First-principles data

Formula, Symmetry, Case, Method, Remark, Result
calcium tin chloride (CaSnCl6), #149, -, MACE-MPA-0 (machine-learned potential), -, stiffness matrix element C44 12.00 GPa; Poisson's ratio (Hill) 0.272; longitudinal wave speed cL in a polycrystal 3.337 km/s; shear sound speed (polycrystalline) 1.868 km/s; elastic Debye temperature θD 203.9 K
C13H10N4O5, #5, -, r2SCAN+D3(BJ), doubtful, mh* (harmonic average over directions) 3.620 mₑ
MnFe5Co6, Cmmm, -, HSE06 hybrid DFT, -, mean density of states in a window of roughly ±0.4 eV centred on EF 0.456 states/eV per atom; near-EF spin polarization -59.11 %; largest on-site spin moment 3.653 Bohr magnetons
manganese gallium vanadium oxide (Mn3Ga2VO8), #12, -, PBE+U, -, net spin moment 0.29 μB per atom
ZrWGe2Si2, #12, under 2.5 GPa pressure, DFT (PBEsol), -, atomic volume 15.3 Å^3/atom
CaAg2GeS4, #121, "ε_[001] = -1.5%, uniaxial", HSE06 hybrid DFT, -, strain averaged over the two transverse directions 0.375 %
B2 ScCu, #221, -, SCAN, -, mean density of states in a window of roughly ±0.2 eV centred on EF 0.614 states/eV per atom; average Fermi velocity 5.544 10⁵ m/s
plutonium silicide (Pu3Si2), #127, -, DFT (PBEsol), -, E_form -0.53 eV per atom
YCu2GeP, I4mm, -, r2SCAN meta-GGA, -, E_form -0.62 eV per atom
NpAsSe, #129, -, WC, -, net spin moment 1.20 μB per atom
Sn3Ge12Si, R3m, -0.8% biaxial strain in the (0001) plane, HSE06 hybrid DFT, -, calculated electronic band gap 0.00 eV
Ti-Co-Ni compound TiCo2Ni, #119, -, r2SCAN meta-GGA, doubtful, mean density of states in a window of roughly ±0.2 eV centred on EF 0.663 states/eV per atom; average Fermi velocity 3.288 10⁵ m/s; near-EF spin polarization -47.99 %; largest on-site spin moment 1.657 Bohr magnetons